{"compound": "bare monoclinic HfO2(-111)", "system": "one impact of a neutral 50 eV Ar atom, incident at 75° from the normal, on a line that passes 1.67 Å from Hf 0.9 Å below the top and 1.94 Å from O 0.4 Å below the top, slab at 0 K", "method": "r2SCAN molecular dynamics", "remark": "not checked against measurements; one trajectory, not a mean", "exit angle of the reflected Ar (from the normal) [degrees]": 76, "scattering angle of the reflected Ar (from its incident direction) [degrees]": 29}